vdW-DF-cx predicts that Ga4InAlRb4 (Imm2) (remark: doubtful: it includes the strain energy of another functional's geometry) has an energy relative to the composition-weighted average of Rb4Al5In and Rb4InGa5 in their Imm2 forms of -10.67 meV per atom.